Calculations on Si on Hf's site next to Y on Hf's site in monoclinic HfO2 (P21/c) (charge 0, spin 1/2, about C1 symmetry, nucleus: Hf with 7 O at 2.01 to 2.27 Å, 2.12 Å from the atom with the most spin) with HSE06 (remark: a lower, rearranged state exists) yield a ∫(ρ↑ − ρ↓) dV over the atom's Voronoi cell of -0.015 electrons, a local s-channel spin population (PAW-sphere projection) of -0.001 electrons, a l = 1 component of the spin population in the atom's PAW sphere of -0.001 electrons and an atomic d spin population ρ_d (PAW sphere) of -0.014 electrons.